Calculated properties

An F atom (in F4S; bonded to S; F-S 1.58 Å) of reacted SF6 (split into F4S (on La) and 2 × F (on La)) on La$_{2}$O$_{3}$(0001) (hexagonal phase, clean surface) (surface concentration Γ = 0.83 nm⁻²) was studied in r2SCAN+rVV10 (remark: other products may be lower), where its vertical distance above the highest heavy atom of the adsorbate-free surface equals 3.8 Å.
Within r2SCAN+rVV10, an N atom (in C4H12N2Si; bonded to 2 C and Si; N-C 1.45 Å, N-Si 1.71 Å) of the adsorbed product of the step N-SiH(NMe2)2* + H → N-SiH(NMe2)(NMeCH2)* + H2 (earlier: SiH(NMe2)3 binds at N-H and loses NMe2 as HNMe2) on β-Si3N4(0001) with 6.0 NH2 and 6.0 NH per nm² (coverage 0.67 per nm²) (remark: the product may have lower forms) is found to have a vertical distance above the highest heavy atom of the adsorbate-free surface of 2.6 Å.
Within r2SCAN+rVV10, a Cl atom (bonded to B, and to Hf of the surface; Cl-B 1.87 Å, Cl-surface Hf 3.00 Å) of intact adsorbed BCl3 on amorphous HfO$_{2}$ with 6.7 F atoms/nm² (surface concentration Γ = 0.84 nm⁻²) (remark: one small patch, and a learned potential made the glass; the surface is metastable, as it has a lower form) is found to have a vertical distance above the highest heavy atom of the adsorbate-free surface of -0.9 Å.
Within r2SCAN+rVV10, a C atom (in C5O5W; bonded to O and W; C-O 1.15 Å, C-W 2.04 Å; one of 4 alike) of the adsorbed product of the step W(CO)6 → W(CO)5* + CO on hydroxylated α-Al$_{2}$O$_{3}$(0001) slab carrying 15.3 bridging OH groups per square nanometer of surface (surface concentration Γ = 0.73 nm⁻²) (remark: the product may have lower forms) is found to have a vertical distance above the highest heavy atom of the adsorbate-free surface of 2.6 Å.